ωB97M-V/C-PCM//B3LYP-D4 run on aqueous cleavage of the Zn-O bond of Zn(OH)(H2O)2-OGa(OH)2(H2O) (a cluster model of an oxide of In, Ga, Zn or Sn, such as IGZO or ITO) by oxalic acid, 3 further explicit waters, etchant at 1 mol/L, a path on which the metal first binds the new group (remark: this method missed its lab check; the metal has fewer neighbors than in many solids, so may react far more easily than its film; the metal may hold too few waters; ωB97M-V's barriers on metals are below measured ones; forms with a further bridge, which can be much lower, were left out) finished: Gibbs energy barrier at 25 °C (largest rise from the reactants or any minimum reached first) = 25.1 kJ/mol, log10 of the Eyring rate per bond in s⁻¹ (25 °C, 1 mol/L of etchant) = 8.4